Q: What does r²SCAN give for interstitial oxygen in an amorphous Al₂O₃ stack between TaN(001) electrodes (in the electrode, 2.9 Å from interface 1, 8.0×10¹³ cm⁻²) (remark: one site in one model; the defect moves or rebonds away from this site; includes a wider rearrangement of the stack; another form of the defect shifts it differently; only its sign was checked against measurements)?
A: The change in the barrier to electrons at the gate electrode (positive when the effective work function goes up) is 0.31 eV.

Task: estimate the HSE result for N-substituted O site in an a-HfO₂ layer stack contacted by TaN(001) electrodes (interface 1, 2.1 Å from the electrode's outermost plane, site bonded to 3 Hf and 1 Ta, 8.0×10¹³ /cm²) (remark: one site in one model; only its sign was checked against measurements).
Answer: change in the barrier to electrons at the gate electrode (positive when the effective work function goes up) 0.15 eV

Task: estimate the HSE result for O_i defect in a TiN(111)/a-HfO₂/TiN(111) capacitor stack with an added O areal density of 5.2 nm⁻² (in the electrode, 2.5 Å from interface 1, 8.6×10¹³ cm⁻²) (remark: one site in one model; only metastable here; includes a wider rearrangement of the stack; run without spin; only its sign was checked against measurements).
Answer: change in the barrier to electrons at the gate electrode (positive when the effective work function goes up) -0.02 eV

Q: What does r²SCAN give for interstitial O in a stack of orthorhombic Hf0.5Zr0.5O2 between TiN(111) electrodes with 5.6 more O per nm² (distance to the outermost electrode plane 1.2 Å, interface 1, sheet density 6.3×10¹³ cm⁻²) (remark: one site in one model; the defect moves or rebonds away from this site; the oxide holds a little charge at the Fermi level; only its sign was checked against measurements)?
A: The change in the barrier to electrons at the gate electrode (positive when the effective work function goes up) is 0.01 eV.

Q: What does LAK give for O interstitial in a monoclinic ZrO₂(010) stack sandwiched between TiN(001) electrodes, with 5.5 more O atoms per nm² (distance to the outermost electrode plane 2.5 Å, interface 1, sheet density 9.2×10¹³ cm⁻²) (remark: one site in one model; only its sign was checked against measurements)?
A: The change in the barrier to electrons at the gate electrode (positive when the effective work function goes up) is 0.18 eV.

Task: estimate the GGA-PBEsol result for Si on Hf's site in a stack of amorphous HfO2 between Ru(0001) electrodes (3.0 Å from the electrode's outer plane at interface 1, at a site bonded to 5 O + 3 Ru, 10.5×10¹³ per cm²) (remark: one site in one model; includes another atom's leaving its site; includes a wider rearrangement of the stack; only its sign was checked against measurements).
Answer: change in the barrier to electrons at the gate electrode (positive when the effective work function goes up) -0.65 eV

Q: What does HSE give for N substituting for O in an orthorhombic Hf₀.₅Zr₀.₅O₂ capacitor with W(001) electrodes (interface 2, 1.8 Å from the electrode's outermost plane, site bonded to 1 W and 2 Zr, 7.5×10¹³ /cm²) (remark: one site in one model; only its sign was checked against measurements)?
A: The change in the barrier to electrons at the gate electrode (positive when the effective work function goes up) is -0.05 eV.

Q: What does r²SCAN give for Ti₃AlC(001)/m-HfO₂(001)/Ti₃AlC(001) stack with an interstitial O (distance to the outermost electrode plane 2.1 Å, interface 2, sheet density 7.5×10¹³ cm⁻²) (remark: one site in one model; includes a wider rearrangement of the stack; only its sign was checked against measurements)?
A: The change in the barrier to electrons at the gate electrode (positive when the effective work function goes up) is 0.07 eV.

Task: estimate the r²SCAN result for interstitial H in a stack of amorphous Al2O3 between Mo(110) electrodes with 6.2 more O per nm² (3.3 Å inside the electrode from interface 1, 8.9×10¹³ per cm²) (remark: one site in one model; only its sign was checked against measurements).
Answer: change in the barrier to electrons at the gate electrode (positive when the effective work function goes up) -0.03 eV

Q: What does GGA-PBEsol give for O interstitial in a metal–insulator–metal stack of amorphous HfO₂ with W(110) electrodes (distance to the outermost electrode plane 1.2 Å, interface 1, sheet density 8.8×10¹³ cm⁻²) (remark: one site in one model; includes a wider rearrangement of the stack; only its sign was checked against measurements)?
A: The change in the barrier to electrons at the gate electrode (positive when the effective work function goes up) is 0.03 eV.

Q: What does GGA-PBEsol give for interstitial O in a stack of amorphous HfO2 between Pt(111) electrodes (2.9 Å inside the electrode from interface 1, 9.9×10¹³ per cm²) (remark: one site in one model; only its sign was checked against measurements)?
A: The change in the barrier to electrons at the gate electrode (positive when the effective work function goes up) is 0.00 eV.